Relaxed structures from a DFT study of NH2NH adsorbed on Rh(211) precovered with 1.7 (Cp) per nm²

They can include metastable forms and reference structures, such as a clean host or a free molecule. Learned potentials proposed many of the starting structures, and made any amorphous part.

A slab (C15H18N2Rh120), relaxed in rev-vdW-DF2 with the first 60 atoms held:
155
Lattice="13.4753 0 0 -2.6951 13.2031 0 0 0 25" pbc="T T F"
Rh 6.738 0 6
Rh -0.27 1.32 6
Rh 6.199 2.641 6
Rh -0.808 3.961 6
Rh 5.66 5.281 6
Rh -1.347 6.601 6
Rh 5.121 7.922 6
Rh -1.887 9.242 6
Rh 4.582 10.562 6
Rh -2.426 11.883 6
Rh 2.156 0.44 6.778
Rh 8.624 1.76 6.778
Rh 1.617 3.081 6.778
Rh 8.085 4.401 6.778
Rh 1.078 5.721 6.778
Rh 7.546 7.042 6.778
Rh 0.539 8.362 6.778
Rh 7.007 9.682 6.778
Rh 0 11.002 6.778
Rh 6.468 12.323 6.778
Rh 11.05 0.88 7.556
Rh 4.043 2.2 7.556
Rh 10.511 3.521 7.556
Rh 3.504 4.841 7.556
Rh 9.972 6.161 7.556
Rh 2.965 7.482 7.556
Rh 9.433 8.802 7.556
Rh 2.426 10.122 7.556
Rh 8.894 11.443 7.556
Rh 1.887 12.763 7.556
Rh 0 0 8.334
Rh 6.468 1.32 8.334
Rh -0.539 2.641 8.334
Rh 5.929 3.961 8.334
Rh -1.078 5.281 8.334
Rh 5.39 6.601 8.334
Rh -1.617 7.922 8.334
Rh 4.851 9.242 8.334
Rh -2.156 10.562 8.334
Rh 4.312 11.883 8.334
Rh 8.894 0.44 9.112
Rh 1.887 1.76 9.112
Rh 8.355 3.081 9.112
Rh 1.347 4.401 9.112
Rh 7.816 5.721 9.112
Rh 0.808 7.042 9.112
Rh 7.277 8.362 9.112
Rh 0.27 9.682 9.112
Rh 6.738 11.002 9.112
Rh -0.269 12.323 9.112
Rh 4.312 0.88 9.89
Rh 10.78 2.2 9.89
Rh 3.773 3.521 9.89
Rh 10.241 4.841 9.89
Rh 3.234 6.161 9.89
Rh 9.702 7.482 9.89
Rh 2.695 8.802 9.89
Rh 9.163 10.122 9.89
Rh 2.156 11.443 9.89
Rh 8.624 12.763 9.89
Rh 6.721 0.001 10.65
Rh 13.187 1.322 10.663
Rh 6.182 2.644 10.659
Rh 12.657 3.96 10.664
Rh 5.647 5.278 10.67
Rh 12.113 6.594 10.667
Rh 5.105 7.915 10.66
Rh 11.575 9.24 10.654
Rh 4.565 10.552 10.652
Rh 11.027 11.879 10.658
Rh 2.126 0.446 11.402
Rh 8.596 1.772 11.416
Rh 1.606 3.088 11.418
Rh 8.077 4.397 11.421
Rh 1.069 5.706 11.415
Rh 7.53 7.043 11.426
Rh 0.518 8.348 11.4
Rh 6.987 9.651 11.429
Rh -0.024 10.999 11.392
Rh 6.437 12.317 11.4
Rh 11.053 0.894 12.191
Rh 4.047 2.204 12.224
Rh 10.517 3.525 12.192
Rh 3.511 4.835 12.201
Rh 9.979 6.162 12.219
Rh 2.97 7.471 12.202
Rh 9.432 8.799 12.182
Rh 2.422 10.125 12.186
Rh 8.89 11.426 12.191
Rh 1.881 12.767 12.171
Rh 6.459 1.326 13.018
Rh -0.535 2.651 13.031
Rh 5.934 3.962 13.033
Rh -1.075 5.285 13.039
Rh 5.385 6.602 13.025
Rh -1.62 7.931 13.026
Rh 4.837 9.238 13.025
Rh 11.318 10.554 13.039
Rh 4.292 11.878 13.009
Rh 10.772 13.2 13.039
Rh 8.871 0.412 13.673
Rh 1.871 1.724 13.683
Rh 7.793 5.719 13.668
Rh 0.783 7.072 13.682
Rh 0.245 9.695 13.696
Rh 6.695 11.027 13.669
Rh -0.319 12.303 13.689
Rh 8.297 3.044 13.832
Rh 1.295 4.394 13.828
Rh 7.213 8.363 13.898
Rh 9.693 7.495 14.443
Rh 2.627 8.832 14.414
Rh 8.565 12.754 14.395
Rh 4.277 0.838 14.463
Rh 10.728 2.158 14.468
Rh 3.715 3.486 14.473
Rh 10.168 4.812 14.475
Rh 3.166 6.175 14.477
Rh 9.106 10.156 14.469
Rh 2.112 11.432 14.477
H 6.869 0.064 15.811
C 8.451 2.987 15.993
C 1.431 4.424 15.991
C 7.391 7.714 16.032
C 6.895 9.056 15.986
N 2.251 12.818 15.972
H 5.845 9.333 16.097
H 6.759 6.836 16.179
C 9.564 2.053 16.283
H 7.425 2.732 16.283
C 2.498 3.437 16.274
H 0.391 4.214 16.265
C 8.995 4.334 16.257
C 2.032 5.746 16.278
C 8.834 7.751 16.349
C 8.013 9.966 16.311
H 8.348 5.163 16.538
C 9.188 9.162 16.512
H 9.398 1.019 16.59
H 2.283 2.406 16.558
C 10.747 2.811 16.576
C 3.713 4.136 16.581
C 10.393 4.231 16.57
C 3.424 5.569 16.581
H 1.434 6.611 16.569
N 3.511 13.099 16.584
H 7.854 10.953 16.749
H 1.569 12.674 16.725
H 11.647 2.42 17.05
H 9.304 6.985 16.973
H 10.094 9.494 17.017
H 4.589 3.699 17.062
H 10.994 4.997 17.063
H 4.062 6.308 17.069
H 3.832 12.258 17.083

A slab (C15H18N2Rh120), relaxed in rev-vdW-DF2 with the first 60 atoms held:
155
Lattice="13.4753 0 0 -2.6951 13.2031 0 0 0 25" pbc="T T F"
Rh 6.738 0 6
Rh -0.27 1.32 6
Rh 6.199 2.641 6
Rh -0.808 3.961 6
Rh 5.66 5.281 6
Rh -1.347 6.601 6
Rh 5.121 7.922 6
Rh -1.887 9.242 6
Rh 4.582 10.562 6
Rh -2.426 11.883 6
Rh 2.156 0.44 6.778
Rh 8.624 1.76 6.778
Rh 1.617 3.081 6.778
Rh 8.085 4.401 6.778
Rh 1.078 5.721 6.778
Rh 7.546 7.042 6.778
Rh 0.539 8.362 6.778
Rh 7.007 9.682 6.778
Rh 0 11.002 6.778
Rh 6.468 12.323 6.778
Rh 11.05 0.88 7.556
Rh 4.043 2.2 7.556
Rh 10.511 3.521 7.556
Rh 3.504 4.841 7.556
Rh 9.972 6.161 7.556
Rh 2.965 7.482 7.556
Rh 9.433 8.802 7.556
Rh 2.426 10.122 7.556
Rh 8.894 11.443 7.556
Rh 1.887 12.763 7.556
Rh 0 0 8.334
Rh 6.468 1.32 8.334
Rh -0.539 2.641 8.334
Rh 5.929 3.961 8.334
Rh -1.078 5.281 8.334
Rh 5.39 6.601 8.334
Rh -1.617 7.922 8.334
Rh 4.851 9.242 8.334
Rh -2.156 10.562 8.334
Rh 4.312 11.883 8.334
Rh 8.894 0.44 9.112
Rh 1.887 1.76 9.112
Rh 8.355 3.081 9.112
Rh 1.347 4.401 9.112
Rh 7.816 5.721 9.112
Rh 0.808 7.042 9.112
Rh 7.277 8.362 9.112
Rh 0.27 9.682 9.112
Rh 6.738 11.002 9.112
Rh -0.269 12.323 9.112
Rh 4.312 0.88 9.89
Rh 10.78 2.2 9.89
Rh 3.773 3.521 9.89
Rh 10.241 4.841 9.89
Rh 3.234 6.161 9.89
Rh 9.702 7.482 9.89
Rh 2.695 8.802 9.89
Rh 9.163 10.122 9.89
Rh 2.156 11.443 9.89
Rh 8.624 12.763 9.89
Rh 5.64 5.276 10.649
Rh 5.101 7.931 10.642
Rh 13.189 1.316 10.653
Rh 6.172 2.649 10.693
Rh 12.644 3.956 10.656
Rh 12.111 6.601 10.663
Rh 11.579 9.238 10.66
Rh 4.571 10.564 10.669
Rh 11.035 11.873 10.664
Rh 4.029 13.201 10.657
Rh 2.129 0.419 11.397
Rh 8.598 1.734 11.428
Rh 1.593 3.077 11.391
Rh 8.04 4.394 11.415
Rh 1.052 5.721 11.4
Rh 7.519 7.055 11.408
Rh 0.529 8.363 11.42
Rh 7 9.679 11.421
Rh -0.01 10.98 11.413
Rh 6.449 12.328 11.427
Rh 11.045 0.879 12.181
Rh 4.024 2.174 12.173
Rh 10.507 3.505 12.191
Rh 3.497 4.85 12.167
Rh 9.98 6.179 12.188
Rh 2.968 7.497 12.212
Rh 9.439 8.806 12.187
Rh 2.431 10.119 12.198
Rh 8.893 11.44 12.213
Rh 1.896 12.735 12.196
Rh 5.388 6.639 12.944
Rh 6.453 1.318 13.026
Rh 12.933 2.63 13.025
Rh -1.08 5.286 13.032
Rh -1.61 7.932 13.022
Rh 4.856 9.253 13.034
Rh -2.151 10.555 13.037
Rh 4.305 11.889 13.028
Rh 10.753 13.186 13.012
Rh 5.921 3.999 13.199
Rh 1.835 1.736 13.689
Rh 8.341 3.101 13.678
Rh 1.302 4.382 13.692
Rh 7.835 5.726 13.671
Rh 0.83 6.984 13.686
Rh 6.712 11.002 13.669
Rh -0.312 12.339 13.674
Rh 7.225 8.339 13.848
Rh 0.219 9.661 13.826
Rh 8.831 0.443 13.906
Rh 4.223 0.863 14.405
Rh 3.604 3.432 14.428
Rh 10.209 4.84 14.395
Rh 8.613 12.776 14.441
Rh 10.736 2.234 14.472
Rh 3.258 6.12 14.476
Rh 9.665 7.455 14.472
Rh 2.64 8.768 14.479
Rh 9.1 10.107 14.471
Rh 2.079 11.448 14.48
N 5.316 4.193 15.187
H 5.764 6.168 15.491
N 4.975 5.523 15.679
H 5.874 3.684 15.884
C 8.524 1.133 15.993
C 7.401 8.316 16.008
C 0.337 9.692 15.987
C 6.336 12.998 16.041
H 7.471 1.392 16.115
H 5.711 12.116 16.192
C 9.635 2.053 16.314
C 8.507 7.366 16.293
H 6.379 8.106 16.349
C 1.403 8.705 16.269
H -0.704 9.481 16.256
C 7.967 9.657 16.267
C 0.937 11.014 16.275
C 7.779 13.048 16.355
C 10.816 1.26 16.514
H 1.186 7.672 16.547
H 8.337 6.332 16.6
C 9.701 8.11 16.576
C 2.617 9.405 16.581
C 9.366 9.534 16.568
H 7.332 10.489 16.561
C 2.328 10.839 16.582
H 0.337 11.879 16.563
H 9.47 3.042 16.746
H 4.764 5.478 16.686
H 11.721 1.6 17.016
H 10.6 7.707 17.043
H 9.985 10.295 17.047
H 8.258 12.29 16.98
H 3.487 8.974 17.079
H 2.963 11.576 17.075

A slab (C15H18N2Rh120), relaxed in rev-vdW-DF2 with the first 60 atoms held:
155
Lattice="13.4753 0 0 -2.6951 13.2031 0 0 0 25" pbc="T T F"
Rh 6.738 0 6
Rh -0.27 1.32 6
Rh 6.199 2.641 6
Rh -0.808 3.961 6
Rh 5.66 5.281 6
Rh -1.347 6.601 6
Rh 5.121 7.922 6
Rh -1.887 9.242 6
Rh 4.582 10.562 6
Rh -2.426 11.883 6
Rh 2.156 0.44 6.778
Rh 8.624 1.76 6.778
Rh 1.617 3.081 6.778
Rh 8.085 4.401 6.778
Rh 1.078 5.721 6.778
Rh 7.546 7.042 6.778
Rh 0.539 8.362 6.778
Rh 7.007 9.682 6.778
Rh 0 11.002 6.778
Rh 6.468 12.323 6.778
Rh 11.05 0.88 7.556
Rh 4.043 2.2 7.556
Rh 10.511 3.521 7.556
Rh 3.504 4.841 7.556
Rh 9.972 6.161 7.556
Rh 2.965 7.482 7.556
Rh 9.433 8.802 7.556
Rh 2.426 10.122 7.556
Rh 8.894 11.443 7.556
Rh 1.887 12.763 7.556
Rh 0 0 8.334
Rh 6.468 1.32 8.334
Rh -0.539 2.641 8.334
Rh 5.929 3.961 8.334
Rh -1.078 5.281 8.334
Rh 5.39 6.601 8.334
Rh -1.617 7.922 8.334
Rh 4.851 9.242 8.334
Rh -2.156 10.562 8.334
Rh 4.312 11.883 8.334
Rh 8.894 0.44 9.112
Rh 1.887 1.76 9.112
Rh 8.355 3.081 9.112
Rh 1.347 4.401 9.112
Rh 7.816 5.721 9.112
Rh 0.808 7.042 9.112
Rh 7.277 8.362 9.112
Rh 0.27 9.682 9.112
Rh 6.738 11.002 9.112
Rh -0.269 12.323 9.112
Rh 4.312 0.88 9.89
Rh 10.78 2.2 9.89
Rh 3.773 3.521 9.89
Rh 10.241 4.841 9.89
Rh 3.234 6.161 9.89
Rh 9.702 7.482 9.89
Rh 2.695 8.802 9.89
Rh 9.163 10.122 9.89
Rh 2.156 11.443 9.89
Rh 8.624 12.763 9.89
Rh 13.191 1.318 10.654
Rh 6.182 2.631 10.654
Rh 12.644 3.957 10.658
Rh 5.644 5.282 10.652
Rh 12.108 6.603 10.664
Rh 5.103 7.925 10.661
Rh 11.579 9.241 10.664
Rh 4.568 10.559 10.67
Rh 11.035 11.875 10.667
Rh 4.027 13.197 10.659
Rh 2.135 0.425 11.399
Rh 8.603 1.729 11.429
Rh 1.593 3.076 11.39
Rh 8.054 4.395 11.4
Rh 1.047 5.728 11.399
Rh 7.519 7.053 11.415
Rh 0.528 8.369 11.418
Rh 6.999 9.678 11.419
Rh -0.009 10.987 11.415
Rh 6.452 12.324 11.425
Rh 11.049 0.876 12.182
Rh 4.038 2.204 12.186
Rh 10.506 3.503 12.19
Rh 3.496 4.845 12.171
Rh 9.973 6.173 12.192
Rh 2.968 7.485 12.226
Rh 9.439 8.806 12.192
Rh 2.432 10.116 12.201
Rh 8.901 11.443 12.219
Rh 1.891 12.751 12.201
Rh -0.003 0.008 13.025
Rh 6.452 1.314 13.024
Rh 12.934 2.631 13.042
Rh 5.904 3.956 13.017
Rh 12.389 5.277 13.04
Rh 5.379 6.606 13.021
Rh -1.613 7.931 13.032
Rh 4.855 9.244 13.032
Rh -2.153 10.565 13.039
Rh 4.305 11.882 13.025
Rh 1.861 1.771 13.695
Rh 8.31 3.104 13.667
Rh 1.297 4.381 13.684
Rh 7.791 5.692 13.672
Rh 0.791 7.005 13.682
Rh 6.715 11 13.667
Rh -0.295 12.353 13.682
Rh 7.219 8.328 13.824
Rh 0.217 9.672 13.828
Rh 8.829 0.44 13.896
Rh 4.242 0.909 14.415
Rh 10.181 4.831 14.394
Rh 8.615 12.778 14.443
Rh 10.72 2.234 14.47
Rh 3.739 3.506 14.478
Rh 3.2 6.123 14.463
Rh 9.647 7.437 14.467
Rh 2.638 8.766 14.474
Rh 9.091 10.094 14.476
Rh 2.086 11.456 14.477
C 8.506 1.127 15.983
N 3.83 4.888 15.974
C 7.364 8.28 15.984
C 0.356 9.694 15.992
C 6.316 12.991 16.031
H 7.455 1.398 16.094
H 5.689 12.109 16.177
C 9.619 2.043 16.309
H 4.784 5.087 16.298
C 8.464 7.331 16.273
H 6.331 8.041 16.263
C 1.429 8.715 16.278
H -0.683 9.478 16.266
C 7.922 9.619 16.257
C 0.948 11.021 16.276
C 7.758 13.036 16.349
C 10.798 1.247 16.513
H 7.284 10.453 16.544
H 8.285 6.295 16.566
H 1.226 7.683 16.569
C 9.654 8.073 16.576
C 2.639 9.424 16.582
C 9.318 9.498 16.573
C 2.341 10.855 16.581
H 0.343 11.882 16.564
H 9.452 3.03 16.745
H 2.054 4.549 16.787
H 11.7 1.584 17.021
H 8.233 12.274 16.974
N 3.005 4.728 17.128
H 10.548 7.67 17.054
H 3.516 8.994 17.067
H 9.928 10.256 17.067
H 2.973 11.598 17.069
H 3.31 3.895 17.65
